Calculations on AgAlCdTe3(010) surface [Cm, #8] (8.9 Å film) with HSE06 yield a mean nearest-neighbour (NN) spacing of 2.648 Å, a film thickness (nucleus to nucleus) of 7.480 Å and a shortest nearest-neighbor distance of 2.539 Å.
Calculations on O3VYb(001) surface [Pnma, #62] (7.8 Å film) with r²SCAN (remark: doubtful: it includes the strain energy of another functional's geometry) yield a specific surface energy of 1.4 J m-2.
Calculations on AlGa2N2P(100) surface [Imm2, #44] (6.8 Å film) with r2SCAN+SOC yield a VBM depth below vacuum of 5.7 eV.
With PBEsol, we obtain for a neutral missing selenium atom (VSe) (next to 1 Ga and 1 In) in GaInSe3 [Cc, #9] (30-atom cell, from the pure elements) a formation enthalpy of 1.2 eV.
Calculations on AlCaGa2InIr(001) surface [Pmma, #51] (7.1 Å film) with HSE06 yield a N(E) within ~0.2 eV of E_F of 0.709 states/eV per atom.
With HSE12, we obtain for a substitutional scandium impurity at the copper site (ScCu) (site 2 of 2) in Cu3Nb2O8 [P-1, #2] (8.33% Sc) (remark: not the ground state) a calculated energy of the lowest unoccupied state relative to the highest occupied state of 2.528 eV, a net spin magnetisation per cell of 10 μ_B and a maximum local spin moment of 0.796 μ_B.
Calculations on the (110) surface of YNb2Ru3 [P4/mmm] (6.7 Å film) with HSE12 (remark: doubtful: it includes the strain energy of another functional's geometry) yield a specific surface energy of 2.2 J m-2.
With r²SCAN, we obtain for the (10-10) surface of AgAl5 [P-3m1] (5.0 Å film) a N(E) within ~0.2 eV of E_F of 0.410 states/eV per atom.
With MACE-MPA-0 (machine-learned potential), we obtain for Ba2Cu2O3(100) surface [C2/m, #12] (12.9 Å film) a specific surface energy of 0.5 J m-2.
Calculations on a neutral missing phosphorus atom (VP) in CdLiPSe4 [I-4, #82] (35-atom cell) with r²SCAN yield a net spin magnetisation per cell of 1 μ_B and a maximum local spin moment of 0.238 μ_B.
With r²SCAN, we obtain for the (100) surface of SrV3O8 [C2/m] (8.6 Å film) a specific surface energy of 1.1 J m-2.
With HSE06, we obtain for the (110) surface of Mg3Au4Zn [P4/mmm] (9.2 Å film) a N(E) within ~0.2 eV of E_F of 0.265 states/eV per atom.
With HSE12s, we obtain for NiPS(100) surface [Pca21, #29] (10.9 Å film) a N(E) within ~0.2 eV of E_F of 0.167 states/eV per atom.
Calculations on the (100) surface of YRh2B2C [I4/mmm] (3.7 Å film) with HISS+SOC (remark: doubtful: it includes the strain energy of another functional's geometry) yield a specific surface energy of 2.0 J m-2.
With PBEsol, we obtain for a substitutional phosphorus impurity at the sulfur site (PS) (site 5 of 5) in ordered Cd0.6Zn0.4S [R3m, #160] (5% P) an a-axis length of 3.973 Å, a lattice parameter c of 49.17 Å, a mean dopant-site bond length (CN = 4) of 2.372 Å and a relative variation of the volume per atom of -0.091 %.
With r²SCAN, we obtain for B1 aluminium nitride an a-axis length of 4.034 Å, a density of 4.149 g/cm^3, a mean nearest-neighbour (NN) spacing of 2.017 Å and a mean separation ⟨d⟩ between nitrogen and its 6 closest neighbors of 2.017 Å. Measurements on it find a = 4.045 Å (rock-salt (B1), X-ray powder diffraction). Measurements on AlN (phase not stated) find a density of 3.26 g/cm³ (298 K, hexagonal).
With r2SCAN+D3(BJ)-ATM, we obtain for AlC2GeNb4 [P-6m2, #187] a mean atomic volume of 14 Å³/atom.
Calculations on a neutral missing magnesium atom (VMg) (next to 2 Al and 10 Mg) in AlCuMg14 [P-6m2, #187] (48-atom cell, from the pure elements) with MS0 (remark: doubtful: it includes the strain energy of another functional's geometry) yield a formation enthalpy of 0.8 eV.
Calculations on a neutral missing indium atom (VIn) (next to 6 As) in ordered InP0.25As0.75 [R-3m, #166] (32-atom cell) with PBEsol yield a N(E) within ~0.4 eV of E_F of 0.528 states/eV per atom.
With PBEsol, we obtain for Fe substituting for Pd in TiPd2 [I4/mmm] (1 in 18) an energy of substitution of 1.3 eV.
Calculations on a neutral missing antimony atom (VSb) (site 2 of 5) in AsIn6Sb5 [C2, #5] (36-atom cell, from the pure elements) with HSE06 (remark: doubtful: it includes the strain energy of another functional's geometry) yield a formation enthalpy of 2.7 eV.
With r2SCAN+D4, we obtain for a 2D form of InSb5Te9 [Cm, #8] (2 layers) (remark: doubtful) an electron affinity χ of 4.6 eV.
Calculations on BaIn4Bi2 [P42/mnm] with v2-sregTM yield a calculated E_g of 0.0 eV.
Calculations on ordered Sn0.25Si0.25Ge0.5(010) surface [Pmc21, #26] (21.3 Å film, hydrogen-capped) with HISS yield a VBM depth below vacuum of 4.6 eV.
With PBEsol, we obtain for a substitutional antimony impurity at the silver site (SbAg) (site 1 of 2) in Ag3PSe4 [Pmn21, #31] (1 in 12) an energy of substitution of 0.4 eV.
Calculations on neutral nitrogen at an interstitial site (N_i) in Co8Mo [I4/mmm, #139] (27-atom cell) with r²SCAN yield a largest host-atom relaxation distance of 0.172 Å.
With r²SCAN, we obtain for a 2D form of CuCN2 (copper(II) cyanamide) [Cmcm, #63] (2 layers) (remark: doubtful) a N(E) within ~0.4 eV of E_F of 0.198 states/eV per atom.
Calculations on Co3Ir3Nb2 [Amm2, #38] with r²SCAN yield a mean atomic volume of 14 Å³/atom.
Calculations on neutral oxygen at an interstitial site (O_i) in AsNaSSe [Cc, #9] (32-atom cell, from the pure elements) with SevenNet-l3i5 (machine-learned potential) yield a formation enthalpy of -0.7 eV.
With SevenNet-0 (machine-learned potential), we obtain for AgCl6CuTl2 [I4/mmm, #139] a lowest Γ-point phonon frequency excluding acoustic modes (imaginary reported as negative) of -35.49 cm^-1.
With PBEsol+D3, we obtain for Lu2Si2O7 (lutetium disilicate) [P21/c, #14] (remark: doubtful) a harmonic average of the effective mass of holes over crystal directions of 2.286 mₑ.
Calculations on C3HfTaV [I4mm, #107] with SevenNet-l3i5 (machine-learned potential) yield a G_H of 168.9 GPa, an E_VRH of 424.3 GPa, a C11 of 514.5 GPa, a C12 of 236.3 GPa, a C13 of 112.6 GPa and a C33 of 653.6 GPa.